Simulation summary

1. monoclinic HfO2 [P21/c], S on O's site next to interstitial Cu, charge +2, spin 1/2, on the O site with 3 Hf at a mean 2.08 Å, about C1 symmetry, nucleus: Hf with 7 O at 2.04 to 2.20 Å, 3.0 Å from the atom with the most spin: r2SCAN on HSE06 geometries (remark: hardly checked against measurements for such a metal; the isotropic part lacks core polarization) isotropic ¹⁷⁷Hf hyperfine coupling a -3.89 MHz, axial ¹⁷⁷Hf hyperfine coupling b (A∥ = a + 2b) 0.34 MHz
2. ordered Hf0.5Zr0.5O2 [Pc, no. 7], fluorine–aluminum complex (F_O–Al_Hf), polar orthorhombic phase, Hf and Zr in alternate (001) planes, charge -1, spin 1/2, on the O site with 2 Hf and 1 Zr at a mean 2.11 Å, about C1 symmetry, nucleus: Hf with 7 O at 2.06 to 2.33 Å, 3.26 Å from the atom with the most spin: PBEsol on HSE06 geometries (remark: hardly checked against measurements for such a metal; the isotropic part lacks core polarization) isotropic ¹⁷⁷Hf hyperfine coupling a -2.69 MHz, axial ¹⁷⁷Hf hyperfine coupling b (A∥ = a + 2b) 2.54 MHz
3. hafnon (HfSiO4), substitutional cobalt on the hafnium site, charge -3, spin 1, about C2v symmetry, nucleus: Hf with 8 O at 2.00 to 2.36 Å, 3.4 Å from the atom with the most spin, mean of 2 alike: PBEsol on HSE06 geometries (remark: hardly checked against measurements for such a metal; the isotropic part lacks core polarization) isotropic ¹⁷⁷Hf hyperfine coupling a -1.02 MHz, axial ¹⁷⁷Hf hyperfine coupling b (A∥ = a + 2b) 0.31 MHz